Calculated properties

Compound & System & Functional & Remark & Core-level Ti 2p3/2 binding-energy shift (relative to the substrate's own line) [eV] \\
\hline
clean TiN(100) & surface Ti atom (bonded to 5 N, and to Ga of the adsorbate; 0.1 Å below the adsorbate-free surface's top heavy atom) beside the adsorbed product of the step GaEt3 → GaEt2* + Et*, 0.86 nm⁻² coverage & RPBE ΔSCF on r²SCAN+rVV10 geometries & its lab check passed, but had no case like this; the product may have lower forms & -0.16 \\